w-AlN, H(N) center, charge -1, 1 unpaired electron, H relaxed off the site, like an interstitial beside a vacancy, no free-carrier scattering, averaged over directions by r2SCAN + T-matrix and Boltzmann transport (remark: this method missed its lab check on dopants that give free carriers; the defect's scattering is probably a little low; leaves out scattering by the defect's spin or reorientation; the change in the bonds probably reaches beyond the atoms calculated) -> phonon thermal conductivity at room temperature and a defect density of 1 × 10¹⁷ cm⁻³ 342 W/(m K), lattice thermal conductivity at room temperature for a defect concentration of 1 × 10¹⁸ cm⁻³ 326 W/(m K), lattice heat conductivity for 1 × 10¹⁹ defects per cubic centimeter at room temperature 246 W/(m K), κ_latt(300 K) at a defect concentration of 1×10²⁰ cm⁻³ 105 W/(m K)
3C-SiC [F-43m], Fe(Si) center, charge -1, 5 unpaired electrons, no free-carrier scattering, 1e20 defects/cm³ by r2SCAN + T-matrix and Boltzmann transport (remark: this method missed its lab check on dopants that give free carriers; the defect's scattering is probably a little low; leaves out scattering by the defect's spin or reorientation; may not be converged in the phonon mesh) -> κL (300 K, defect IFC perturbation only) 354 W/(m K)
beta-Ga2O3 [C2/m], W on Ga's site, octahedral Ga site, charge +3, no free-carrier scattering, 1e20 defects/cm³, averaged over directions by PBEsol (partly with r2SCAN force constants) + T-matrix and Boltzmann transport (remark: the same calculation in r2SCAN missed its lab check on dopants that give free carriers; the defect's scattering is probably a little low; the change in the bonds probably reaches beyond the atoms calculated) -> κL (300 K, defect IFC perturbation only) 10.6 W/(m K)